Simulation summary

compound  space group  case  theory  remark  result
clean Ge(001) 2×1  -  reaction AsH3(g) → AsH2* + H* (dissociative adsorption; AsH2 goes to the Ge atom and H to the P atom) at the two atoms of one dimer (bare Ge and bare P), 2.56 nm² surface cell  r2SCAN+rVV10  this method missed its lab check on barriers; the adsorbed state is at another site  activation energy with respect to the adsorbed reactant 0.87 eV
4H-SiC  P63mc  N on C's site next to interstitial N, on the quasi-cubic site of C, net spin 0 μB at charge +2 and 1 μB at charge +1  DD-r2SCAN  the pair isn't bound at some charges; such values missed their lab check  emission linewidth at 0 K for electron capture by the +2 charge state 0.48 eV
monoclinic HfO2  P21/c  S on O's site next to Ta on Hf's site, charge 0, spin 1/2, on the O site with 3 Hf at a mean 2.08 Å, about C1 symmetry, nucleus: O with 2 Hf at 2.06 to 2.08 Å and 1 Ta at 2.10 Å, 2.1 Å from the atom with the most spin  DD-PBE0 on HSE06 geometries  the sign means little, as η is near 1  oxygen-17 quadrupole coupling constant (QCC) -2.33 MHz
alpha-quartz GeO$_2$  P3$_1$21  substitutional phosphorus on the germanium site adjacent to substitutional aluminum on the germanium site, charge 0, C1 symmetry, local vibrational mode: the highest of 12, mainly a stretch of O-P  r²SCAN  its lab check passed, but had no case like this  harmonic isotopic shift on replacing ¹⁶O with ¹⁸O at a site 1.50 Å from the defect's P -38.0 cm-1
the gas-phase dissociative ionization e⁻ + Ge(dmae)2 → Ge(dmae) + dmae⁺ (rearranged) + 2 e⁻  -  dmae: 2-dimethylaminoethoxo  r2SCAN-D4//ωB97X-D3(BJ)  not checked against measurements  0 K thermochemical limit for the reaction 8.80 eV
a shorted capacitor of polar (Pca21) Hf0.5Zr0.5O2 (111) between Rh(111) electrodes  -  6 cation planes thick, ordered alloy, fcc Rh strained to fit the film, abrupt single-domain model, polarization counted from cubic fluorite, with 1/2 O removed and 1/2 F added for each outermost cation at its top interface, at the bottom electrode  PBEsol on r2SCAN+rVV10 geometries  the same calculation in r2SCAN+rVV10 missed its lab check; includes any change in the interface's bonding  electron barrier change ΔΦ$_n$ upon polarization switching (away from the electrode minus toward it) -0.13 eV
wurtzite GaN  P63mc  Li on Ga's site next to interstitial H, in its lowest form at each charge  HSEsol  not checked against measurements  lowest principal value of the force dipole tensor at defect charge q = -1, Fermi level at the top of the valence band (positive when it dilates the crystal) 3.6 eV; P$_2$ (principal elastic dipole components ordered P$_1$ ≤ P$_2$ ≤ P$_3$, positive = expansive), q = -1, E$_F$ = E$_{VBM}$ 3.6 eV; maximum principal elastic dipole, charge -1, E$_F$ − E$_{VBM}$ = 0 (positive for expansion) 6.7 eV
reaction Rh(EtCp)(chd)* → Rh(cyclo[C(CHCH3)CHCHCHCH])(chd)* + H* on Rh(211) precovered with 7.9 NH per nm²  -  1.78 nm² cell, chd: 1,3-cyclohexadiene  RPBE//rev-vdW-DF2  it binds differently on the clean surface  ΔE$_{TS}$ relative to the clean surface (gas-phase reference for both) 1.38 eV
hydroxylated wurtzite ZnO(0001) (5.6 bridging OH/nm²)  -  C atom (in C2H5; bonded to 3 H and C) of reacted ZnEt2 (split into C2H5Zn (on O) and C2H5 (on Zn)), surface concentration Γ = 0.92 nm⁻²  r2SCAN ΔSCF on r2SCAN+rVV10 geometries  not checked against measurements; the slab has an unscreened polarization field; other products may be lower  C 1s CLS referenced to C bonded to 3 H and C in the free ZnEt2 molecule -2.68 eV; initial-state part of the C 1s shift (relative to C bonded to 3 H and C in gaseous ZnEt2) -1.18 eV; final-state contribution to the C 1s core-level binding-energy shift relative to C bonded to 3 H and C in gas-phase ZnEt2 -1.50 eV
diamond cubic Si  Fd-3m  Au on Si's site next to Ga on Si's site, net spin 1 μB at charge +1 and 2 μB at charge 0  HISS  the spin is unsure  generalised configuration coordinate offset ΔQ between the +1 and 0 charge states 1.87 amu^½ Å; largest atomic displacement between the +1 and 0 charge states 0.10 Å
amorphous gallium-zinc oxide (1:1 Ga:Zn)  -  O atom (bonded to 2 Ga and 1 Zn at 1.84 to 1.98 Å), non-defective cell, melt-quench realization 6  r²SCAN  such values missed their lab check; a learned potential made the glass  ¹⁷O quadrupole coupling constant (C_Q) 5.16 MHz; quadrupolar asymmetry 0.42
the reaction N2H4* → NH2NH* + H* on Ru(10-15) precovered with 1.2 dmpd per nm²  -  1.69 nm² cell, dmpd: 2,4-dimethylpentadienyl  harmonic transition-state theory on r2SCAN+rVV10//rev-vdW-DF2  the same calculation in rev-vdW-DF2 missed its lab check on clean surfaces' barriers; any barrier to entering the layer is left out  log10(reaction probability per collision from the gas) at 300 °C, site blocking by the layer ignored 0.0